Relaxed structures from a DFT study of interstitial O at the C core of the Frank partial of vacancy type in SiC (P63mc)

They can include metastable forms and reference structures, such as a clean host or a free molecule. Learned potentials proposed many of the starting structures, and made any amorphous part.

The defect in the dipole's cell (C360OSi360), relaxed in r2SCAN:
721
Lattice="15.9459 -19.0004 0.0069 16.0182 19.0004 0.1043 0 0 12.3107" pbc="T T T"
C 15.934 -9.073 0.032
Si 19.472 -8.433 0.049
Si 10.657 -5.575 0.022
C 21.251 -8.993 0.05
C 14.194 -6.487 0.054
C 19.479 -6.545 0.073
Si 15.98 -5.929 0.071
Si 21.234 -5.864 0.075
C 16.028 -4.058 0.109
C 21.252 -3.998 0.096
C 10.701 -3.709 0.074
Si 17.792 -3.437 0.112
Si 12.539 -3.332 0.112
Si 9.34 1.219 0.088
Si 10.759 3.803 0.126
Si 21.251 3.989 0.147
C 10.702 5.641 0.102
Si 7.118 5.752 0.059
C 21.277 5.849 0.107
C 16.012 5.931 0.121
Si 12.467 6.392 0.112
Si 17.772 6.571 0.114
C 7.127 7.66 0.061
C 12.472 8.264 0.092
C 17.769 8.462 0.09
Si 10.661 8.687 0.082
Si 15.993 9.08 0.09
C 17.871 -1.564 0.152
C 12.658 -1.502 0.2
Si 16.13 -0.935 0.164
Si 21.358 -0.914 0.152
C 16.127 0.931 0.194
Si 14.393 1.553 0.206
Si 19.542 1.551 0.223
C 14.296 3.412 0.158
C 19.494 3.421 0.156
Si 16.036 4.058 0.151
Si 10.93 -0.862 0.261
C 11.082 0.928 0.256
C 21.277 0.916 0.305
Si 6.449 0.256 1.238
C 25.258 0.461 1.346
C 7.987 -3.335 1.421
C 2.627 -2.904 1.447
Si 4.46 -2.306 1.425
C 4.525 -0.36 1.36
Si 0.793 0.322 1.427
O 8.442 0.788 1.388
C 16.783 -16.754 1.47
C 18.619 -14.2 1.519
C 13.233 -14.038 1.501
Si 15.032 -13.489 1.513
Si 20.407 -13.515 1.544
C 15.042 -11.57 1.543
C 9.731 -11.1 1.52
Si 13.286 -10.823 1.538
C 7.943 -8.391 1.504
Si 11.513 -8.149 1.542
C 6.158 -5.686 1.481
Si 7.963 -5.237 1.467
Si 24.228 -1.103 1.539
C 30.893 -0.306 1.538
Si 27.186 0.531 1.479
C 6.32 2.32 1.476
Si 2.667 2.875 1.47
C 20.401 -11.585 1.571
Si 18.607 -10.995 1.561
C 18.597 -9.095 1.581
C 13.265 -8.931 1.557
C 23.924 -8.744 1.598
Si 16.829 -8.456 1.578
Si 22.117 -8.304 1.595
C 16.843 -6.567 1.606
C 22.116 -6.436 1.61
C 11.517 -6.266 1.561
Si 18.609 -5.936 1.615
Si 13.337 -5.832 1.595
Si 23.864 -5.71 1.6
C 18.645 -4.063 1.644
C 13.393 -3.982 1.642
C 23.843 -3.889 1.598
Si 20.395 -3.404 1.643
Si 9.809 -3.04 1.629
Si 25.496 -2.976 1.592
C 29.109 -2.933 1.567
C 27.366 2.521 1.563
Si 29.188 3.026 1.576
Si 8.051 3.282 1.617
Si 23.879 3.799 1.578
C 8.038 5.21 1.608
C 23.934 5.646 1.589
Si 25.755 6.002 1.602
Si 9.778 6.103 1.64
Si 20.416 6.507 1.643
C 9.797 7.987 1.624
Si 7.982 8.378 1.601
C 15.124 8.424 1.633
C 20.417 8.388 1.622
Si 23.994 8.72 1.61
Si 13.331 8.946 1.629
Si 18.655 9.075 1.625
C 13.319 10.844 1.607
C 18.639 10.972 1.606
Si 11.51 11.301 1.6
Si 22.199 11.408 1.604
Si 16.857 11.633 1.604
C 11.495 13.216 1.588
C 16.839 13.555 1.583
Si 13.216 14.089 1.58
Si 18.636 14.171 1.578
Si 14.971 16.755 1.555
Si 15.178 -3.417 1.652
C 15.269 -1.551 1.699
C 20.49 -1.543 1.684
Si 13.539 -0.914 1.727
Si 18.731 -0.937 1.695
Si 16.961 1.562 1.731
C 11.672 3.334 1.691
C 16.898 3.439 1.694
C 22.094 3.358 1.69
Si 13.41 3.994 1.691
Si 18.644 4.055 1.69
C 13.373 5.846 1.657
C 18.642 5.93 1.657
Si 15.128 6.538 1.656
C 9.907 -1.209 1.849
C 13.558 0.93 1.754
C 18.697 0.928 1.751
Si 11.819 1.522 1.798
Si 22.169 1.513 1.882
C 8.706 -0.261 2.345
C 7.232 -0.676 2.718
Si 24.479 1.275 2.833
Si 7.137 -2.58 2.932
Si 3.576 0.299 2.917
C 14.041 -16.692 3.005
Si 15.874 -16.099 3.014
C 15.914 -14.173 3.047
Si 12.383 -13.298 3.045
Si 8.845 -7.855 3.044
C 8.83 -5.958 3.026
Si 5.295 -4.971 3.012
C 5.316 -3.045 2.978
C 1.72 -0.327 2.957
C 28.059 -0.27 3.041
C 3.585 2.234 3.003
Si 5.399 2.915 3.021
Si 17.714 -13.557 3.061
C 17.717 -11.637 3.092
C 12.384 -11.385 3.072
Si 15.942 -10.97 3.087
Si 21.264 -10.885 3.118
Si 10.637 -10.571 3.062
C 15.935 -9.074 3.11
C 21.252 -8.995 3.128
C 10.6 -8.68 3.074
Si 14.177 -8.366 3.103
Si 19.472 -8.434 3.126
Si 24.798 -8.039 3.138
C 14.194 -6.488 3.131
C 24.799 -6.168 3.138
Si 15.98 -5.929 3.148
Si 10.659 -5.582 3.105
Si 26.52 -5.267 3.134
Si 22.99 -3.316 3.136
C 26.492 -3.337 3.128
Si 28.157 -2.333 3.1
C 23.154 -1.42 3.11
Si 29.961 0.355 3.074
C 24.699 3.093 3.095
Si 26.545 3.324 3.112
C 5.382 4.878 3.078
C 26.602 5.247 3.136
Si 7.12 5.743 3.133
Si 23.075 6.328 3.14
C 7.128 7.654 3.135
C 23.077 8.201 3.148
C 10.663 10.565 3.14
C 21.301 10.841 3.146
C 15.973 10.981 3.146
Si 14.174 11.554 3.142
Si 19.532 11.578 3.143
C 14.146 13.495 3.122
C 19.515 13.491 3.123
Si 15.927 14.187 3.118
C 15.901 16.116 3.097
Si 17.726 16.748 3.086
C 19.48 -6.546 3.15
Si 21.235 -5.865 3.153
C 16.028 -4.058 3.184
C 21.252 -3.999 3.173
C 10.708 -3.721 3.16
Si 17.792 -3.437 3.189
Si 12.546 -3.342 3.188
C 17.871 -1.564 3.228
Si 16.13 -0.935 3.239
Si 21.358 -0.914 3.229
C 8.995 2.842 3.206
C 14.294 3.411 3.235
C 19.494 3.421 3.233
Si 10.729 3.746 3.227
Si 21.251 3.989 3.224
Si 16.034 4.057 3.228
C 10.689 5.606 3.188
C 21.277 5.849 3.184
C 16.011 5.93 3.199
Si 12.458 6.377 3.192
Si 17.772 6.57 3.192
C 12.468 8.255 3.171
C 17.768 8.462 3.168
Si 10.66 8.684 3.16
Si 21.32 8.952 3.157
Si 15.992 9.078 3.167
C 12.687 -1.515 3.271
Si 10.98 -0.876 3.327
C 16.124 0.93 3.269
Si 14.389 1.551 3.281
Si 19.541 1.551 3.3
C 11.049 0.914 3.368
C 21.277 0.916 3.382
Si 9.244 1.007 3.618
Si 6.328 0.186 4.325
C 4.478 -0.374 4.437
C 25.258 0.46 4.424
C 16.781 -16.754 4.548
C 7.991 -3.339 4.505
C 2.617 -2.91 4.527
Si 4.443 -2.325 4.503
Si 0.789 0.322 4.503
Si 2.663 2.874 4.546
C 18.617 -14.201 4.596
C 13.233 -14.038 4.579
Si 15.032 -13.489 4.59
Si 20.405 -13.515 4.621
C 15.042 -11.57 4.621
C 20.4 -11.585 4.649
C 9.731 -11.1 4.598
Si 18.607 -10.995 4.638
Si 13.286 -10.824 4.615
C 13.266 -8.932 4.635
C 7.944 -8.391 4.583
Si 11.514 -8.151 4.621
C 11.52 -6.271 4.642
C 6.159 -5.686 4.559
Si 7.966 -5.24 4.551
C 29.108 -2.933 4.644
Si 24.227 -1.103 4.617
C 30.892 -0.307 4.616
Si 27.186 0.531 4.557
C 6.344 2.278 4.552
C 27.366 2.52 4.641
Si 14.97 16.754 4.633
C 18.597 -9.095 4.659
C 23.924 -8.745 4.675
Si 16.829 -8.456 4.656
Si 22.117 -8.304 4.672
C 16.843 -6.567 4.683
C 22.117 -6.436 4.688
Si 18.609 -5.936 4.692
Si 13.338 -5.834 4.674
Si 23.864 -5.709 4.677
C 18.645 -4.063 4.721
C 13.397 -3.985 4.722
C 23.843 -3.889 4.675
Si 15.181 -3.419 4.73
Si 20.395 -3.404 4.72
Si 9.81 -3.022 4.699
Si 25.496 -2.976 4.67
Si 29.188 3.026 4.653
Si 8.033 3.308 4.703
Si 23.879 3.799 4.655
C 8.029 5.219 4.689
C 23.934 5.645 4.667
C 13.373 5.843 4.736
C 18.642 5.93 4.735
Si 25.755 6.002 4.68
Si 9.776 6.099 4.717
Si 15.127 6.537 4.733
Si 20.416 6.506 4.721
C 9.797 7.983 4.701
Si 7.981 8.376 4.676
C 15.124 8.423 4.711
C 20.417 8.388 4.701
Si 23.994 8.72 4.688
Si 13.33 8.943 4.706
Si 18.655 9.074 4.704
C 13.319 10.842 4.684
C 18.639 10.971 4.687
Si 11.51 11.3 4.677
Si 22.199 11.407 4.683
Si 16.856 11.631 4.682
C 11.495 13.215 4.666
C 16.836 13.552 4.662
Si 13.216 14.089 4.658
Si 18.632 14.166 4.656
C 15.277 -1.554 4.777
C 20.49 -1.544 4.761
Si 13.551 -0.917 4.805
Si 18.731 -0.937 4.771
C 13.574 0.925 4.833
C 18.697 0.927 4.828
Si 16.96 1.562 4.807
C 11.684 3.322 4.775
C 16.897 3.438 4.77
C 22.094 3.358 4.767
Si 13.413 3.992 4.769
Si 18.643 4.055 4.767
C 9.945 -1.186 4.901
Si 11.839 1.509 4.881
Si 22.169 1.513 4.959
C 8.76 -0.086 5.204
C 7.271 -0.565 5.723
Si 24.479 1.275 5.91
Si 7.173 -2.521 5.995
C 1.713 -0.328 6.036
Si 3.558 0.299 6.002
C 14.04 -16.692 6.083
Si 15.873 -16.099 6.092
C 15.913 -14.173 6.125
Si 17.712 -13.557 6.138
Si 12.383 -13.298 6.123
C 12.384 -11.385 6.15
Si 10.637 -10.571 6.14
Si 8.846 -7.855 6.122
C 8.832 -5.958 6.104
Si 5.309 -4.955 6.09
C 5.339 -3.013 6.054
C 28.059 -0.27 6.118
C 3.584 2.233 6.078
Si 5.402 2.905 6.099
C 17.716 -11.637 6.17
Si 15.942 -10.97 6.165
Si 21.262 -10.881 6.195
C 15.935 -9.074 6.188
C 21.251 -8.993 6.206
C 10.6 -8.681 6.152
Si 14.178 -8.367 6.181
Si 19.472 -8.433 6.204
Si 24.798 -8.038 6.215
C 14.195 -6.489 6.21
C 19.479 -6.545 6.228
C 24.799 -6.167 6.215
Si 15.981 -5.93 6.226
Si 21.234 -5.864 6.23
Si 10.66 -5.577 6.179
Si 26.52 -5.266 6.211
C 10.708 -3.712 6.231
Si 22.99 -3.316 6.214
C 26.492 -3.337 6.206
Si 28.157 -2.333 6.178
C 23.154 -1.42 6.188
Si 29.96 0.355 6.152
C 24.699 3.093 6.173
Si 26.544 3.324 6.19
C 5.381 4.873 6.152
C 26.602 5.247 6.214
Si 7.114 5.752 6.211
Si 23.075 6.328 6.218
C 7.125 7.659 6.212
C 23.077 8.202 6.226
C 12.468 8.255 6.249
C 17.768 8.462 6.247
Si 10.66 8.684 6.237
Si 21.321 8.953 6.236
Si 15.992 9.078 6.245
C 10.663 10.565 6.217
C 21.302 10.842 6.225
C 15.973 10.981 6.225
Si 14.174 11.553 6.219
Si 19.536 11.582 6.221
C 14.145 13.494 6.2
C 19.524 13.502 6.2
Si 15.926 14.187 6.197
C 15.899 16.116 6.176
Si 17.722 16.747 6.166
C 16.03 -4.059 6.263
C 21.251 -3.998 6.25
Si 17.794 -3.437 6.267
Si 12.548 -3.338 6.264
C 17.874 -1.565 6.306
C 12.692 -1.511 6.347
Si 16.135 -0.935 6.317
Si 21.358 -0.914 6.307
C 16.13 0.93 6.347
C 8.992 2.864 6.269
C 14.299 3.411 6.312
C 19.495 3.421 6.31
Si 10.736 3.749 6.301
Si 21.251 3.989 6.302
Si 16.037 4.057 6.305
C 10.69 5.607 6.264
C 21.277 5.849 6.262
C 16.012 5.93 6.276
Si 12.459 6.377 6.27
Si 17.772 6.57 6.27
Si 10.982 -0.87 6.399
C 11.051 0.92 6.446
Si 14.397 1.551 6.36
Si 19.542 1.55 6.377
C 21.278 0.915 6.459
Si 9.231 1.027 6.587
Si 6.349 0.225 7.382
C 4.489 -0.36 7.507
C 25.258 0.46 7.502
C 16.782 -16.754 7.626
C 6.164 -5.678 7.636
Si 7.969 -5.229 7.624
C 7.998 -3.322 7.572
C 2.624 -2.904 7.603
Si 4.453 -2.309 7.58
Si 0.787 0.323 7.584
Si 27.186 0.531 7.635
C 6.349 2.288 7.631
Si 2.664 2.876 7.625
C 18.616 -14.2 7.673
C 13.233 -14.038 7.656
Si 15.032 -13.489 7.668
Si 20.403 -13.516 7.697
C 15.042 -11.57 7.698
C 20.399 -11.584 7.725
C 9.731 -11.1 7.676
Si 18.606 -10.995 7.715
Si 13.286 -10.823 7.693
C 18.596 -9.094 7.736
C 13.265 -8.931 7.713
Si 16.828 -8.456 7.734
C 7.944 -8.39 7.66
Si 22.116 -8.302 7.749
Si 11.514 -8.149 7.697
C 11.52 -6.267 7.717
Si 25.496 -2.976 7.747
C 29.108 -2.933 7.722
Si 24.227 -1.103 7.695
C 30.891 -0.307 7.695
C 27.366 2.52 7.719
Si 29.188 3.026 7.731
Si 23.879 3.799 7.733
C 23.934 5.645 7.745
C 11.495 13.216 7.743
C 16.839 13.555 7.739
Si 13.216 14.089 7.736
Si 18.636 14.172 7.734
Si 14.97 16.755 7.712
C 23.924 -8.741 7.752
C 16.842 -6.566 7.762
C 22.116 -6.434 7.766
Si 18.608 -5.936 7.771
Si 13.339 -5.832 7.751
Si 23.864 -5.709 7.755
C 18.645 -4.063 7.8
C 13.397 -3.983 7.798
C 23.843 -3.889 7.753
Si 15.182 -3.418 7.808
Si 20.395 -3.404 7.798
Si 9.816 -3.013 7.772
C 20.49 -1.544 7.84
Si 8.033 3.319 7.771
C 16.901 3.438 7.847
C 22.094 3.358 7.845
Si 13.418 3.994 7.845
Si 18.645 4.055 7.845
C 8.026 5.229 7.762
C 13.375 5.844 7.813
C 18.643 5.931 7.812
Si 25.755 6.002 7.758
Si 9.776 6.104 7.792
Si 15.129 6.538 7.811
Si 20.417 6.507 7.799
C 9.796 7.987 7.777
Si 7.98 8.383 7.752
C 15.124 8.424 7.788
C 20.418 8.389 7.778
Si 23.994 8.721 7.766
Si 13.33 8.944 7.783
Si 18.656 9.076 7.781
C 13.319 10.843 7.761
C 18.64 10.974 7.763
Si 11.51 11.301 7.754
Si 22.201 11.412 7.76
Si 16.857 11.633 7.759
C 15.28 -1.554 7.855
Si 13.554 -0.915 7.881
Si 18.731 -0.938 7.85
C 13.577 0.928 7.909
C 18.701 0.927 7.906
Si 16.966 1.562 7.884
C 11.688 3.326 7.85
C 9.951 -1.18 7.965
Si 11.841 1.513 7.953
Si 22.169 1.513 8.037
C 8.762 -0.075 8.195
C 7.279 -0.558 8.764
Si 24.479 1.275 8.988
C 5.345 -3.005 9.129
Si 7.179 -2.511 9.064
C 1.719 -0.325 9.113
Si 3.568 0.305 9.08
C 14.041 -16.692 9.161
Si 15.874 -16.099 9.17
C 15.913 -14.173 9.203
Si 17.713 -13.556 9.217
Si 12.383 -13.298 9.2
C 17.716 -11.636 9.247
C 12.384 -11.384 9.227
Si 15.942 -10.969 9.243
Si 10.637 -10.57 9.218
C 10.6 -8.679 9.229
Si 8.847 -7.852 9.199
C 8.833 -5.954 9.179
Si 5.312 -4.949 9.167
C 28.059 -0.27 9.197
Si 29.961 0.356 9.231
C 3.588 2.238 9.155
Si 5.405 2.913 9.179
C 5.381 4.88 9.227
Si 17.727 16.75 9.244
Si 21.259 -10.876 9.271
C 15.934 -9.073 9.265
C 21.249 -8.989 9.283
Si 14.177 -8.365 9.259
Si 19.47 -8.431 9.282
Si 24.797 -8.037 9.293
C 14.194 -6.487 9.288
C 19.478 -6.544 9.306
C 24.799 -6.167 9.293
Si 15.98 -5.929 9.305
Si 21.234 -5.864 9.308
Si 10.661 -5.573 9.255
Si 26.52 -5.266 9.289
C 16.029 -4.058 9.342
C 21.252 -3.998 9.328
C 10.71 -3.708 9.306
Si 17.793 -3.437 9.346
Si 12.548 -3.335 9.341
Si 22.99 -3.316 9.292
C 26.492 -3.337 9.283
Si 28.157 -2.332 9.256
C 23.155 -1.42 9.266
C 8.993 2.878 9.327
C 24.699 3.093 9.25
Si 26.544 3.325 9.268
C 26.602 5.247 9.292
C 10.691 5.613 9.34
Si 7.107 5.772 9.28
C 21.277 5.849 9.34
Si 23.075 6.328 9.295
Si 12.462 6.381 9.346
Si 17.774 6.572 9.347
C 7.122 7.672 9.285
C 23.076 8.202 9.303
C 12.469 8.258 9.326
C 17.769 8.463 9.324
Si 10.66 8.689 9.313
Si 21.321 8.954 9.313
Si 15.993 9.08 9.322
C 10.663 10.568 9.294
C 21.303 10.845 9.301
C 15.974 10.983 9.302
Si 14.174 11.555 9.296
Si 19.538 11.586 9.298
C 14.146 13.496 9.278
C 19.528 13.506 9.277
Si 15.928 14.189 9.274
C 15.902 16.118 9.253
C 17.872 -1.565 9.386
C 12.694 -1.509 9.422
Si 16.132 -0.936 9.398
Si 21.358 -0.914 9.385
C 16.136 0.929 9.423
Si 14.406 1.552 9.432
C 14.304 3.412 9.388
C 19.495 3.421 9.389
Si 10.742 3.756 9.372
Si 21.251 3.989 9.38
Si 16.04 4.059 9.382
C 16.015 5.931 9.353
Si 10.988 -0.866 9.471
C 11.049 0.925 9.514
C 21.278 0.915 9.538
Si 19.542 1.55 9.456
Si 9.224 1.034 9.583
Si 6.363 0.226 10.457
C 8.001 -3.325 10.644
C 4.499 -0.356 10.583
C 25.258 0.461 10.58
C 16.783 -16.753 10.703
C 13.233 -14.038 10.734
Si 15.032 -13.489 10.746
C 7.944 -8.389 10.737
C 6.165 -5.677 10.713
Si 7.97 -5.229 10.699
C 2.629 -2.901 10.681
Si 4.459 -2.305 10.658
Si 0.794 0.323 10.663
Si 27.186 0.531 10.713
C 6.359 2.306 10.71
Si 2.665 2.876 10.703
C 18.619 -14.199 10.751
Si 20.406 -13.511 10.775
C 15.042 -11.57 10.776
C 20.4 -11.582 10.802
C 9.731 -11.1 10.753
Si 18.607 -10.994 10.793
Si 13.286 -10.823 10.771
C 18.596 -9.094 10.814
C 13.265 -8.93 10.79
C 23.922 -8.741 10.831
Si 16.828 -8.456 10.812
Si 22.116 -8.302 10.827
Si 11.513 -8.148 10.775
C 16.842 -6.566 10.84
C 22.116 -6.434 10.843
C 11.518 -6.265 10.794
Si 18.608 -5.936 10.849
Si 13.337 -5.83 10.83
Si 23.864 -5.709 10.833
C 23.843 -3.889 10.831
Si 9.814 -3.01 10.845
Si 25.496 -2.976 10.825
C 29.109 -2.932 10.8
Si 24.228 -1.103 10.772
C 30.894 -0.306 10.773
C 27.366 2.521 10.796
Si 29.188 3.026 10.809
Si 8.032 3.372 10.816
Si 23.879 3.799 10.811
C 8.019 5.262 10.823
C 23.934 5.646 10.822
Si 25.755 6.003 10.835
Si 7.979 8.382 10.832
Si 23.994 8.722 10.843
C 13.319 10.845 10.838
C 18.641 10.975 10.84
Si 11.51 11.302 10.832
Si 22.201 11.413 10.838
Si 16.858 11.634 10.837
C 11.495 13.217 10.821
C 16.841 13.556 10.817
Si 13.216 14.09 10.813
Si 18.639 14.174 10.812
Si 14.972 16.756 10.789
C 18.645 -4.063 10.878
C 13.393 -3.979 10.879
Si 15.179 -3.418 10.887
Si 20.395 -3.404 10.876
C 15.27 -1.553 10.937
C 20.49 -1.544 10.918
Si 18.731 -0.937 10.929
C 11.697 3.332 10.922
C 16.898 3.439 10.927
C 22.094 3.358 10.923
Si 13.425 3.999 10.92
Si 18.644 4.055 10.923
C 13.378 5.849 10.89
C 18.643 5.931 10.89
Si 9.777 6.118 10.865
Si 15.131 6.541 10.887
Si 20.416 6.507 10.876
C 9.796 7.995 10.852
C 15.125 8.426 10.865
C 20.417 8.389 10.855
Si 13.332 8.948 10.86
Si 18.656 9.077 10.858
C 9.95 -1.172 11.032
Si 13.541 -0.916 10.966
C 13.591 0.926 10.978
C 18.698 0.927 10.985
Si 11.87 1.518 11.009
Si 16.962 1.562 10.965
Si 22.169 1.513 11.115
C 8.77 -0.072 11.21
C 7.301 -0.576 11.82
Si 7.185 -2.514 12.134
Si 24.479 1.275 12.066
C 14.041 -16.692 12.238
Si 15.875 -16.099 12.248
Si 5.312 -4.949 12.245
C 5.349 -3.005 12.206
C 1.727 -0.325 12.193
Si 3.587 0.303 12.167
C 3.587 2.238 12.232
C 15.914 -14.173 12.28
Si 17.714 -13.556 12.294
Si 12.383 -13.298 12.278
C 17.717 -11.636 12.325
C 12.384 -11.384 12.305
Si 15.942 -10.969 12.32
Si 10.637 -10.57 12.295
C 10.6 -8.679 12.307
Si 14.177 -8.366 12.336
Si 8.846 -7.854 12.276
C 8.83 -5.956 12.257
Si 28.158 -2.332 12.334
C 23.155 -1.419 12.344
C 28.059 -0.269 12.274
Si 29.962 0.356 12.307
Si 5.399 2.921 12.259
C 9.021 2.99 12.346
C 24.699 3.093 12.328
Si 26.545 3.325 12.345
C 5.383 4.884 12.305
C 15.903 16.118 12.33
Si 17.73 16.751 12.322
Si 21.264 -10.882 12.351
Si 24.797 -8.037 12.372
C 24.799 -6.167 12.371
Si 26.52 -5.266 12.367
Si 22.99 -3.316 12.369
C 26.492 -3.337 12.361
C 26.602 5.247 12.37
Si 23.075 6.328 12.373
C 23.077 8.202 12.38
Si 21.321 8.953 12.39
C 10.663 10.568 12.373
C 21.302 10.842 12.377
C 15.974 10.982 12.379
Si 14.174 11.555 12.374
Si 19.537 11.585 12.376
C 14.146 13.496 12.355
C 19.527 13.505 12.355
Si 15.928 14.189 12.352
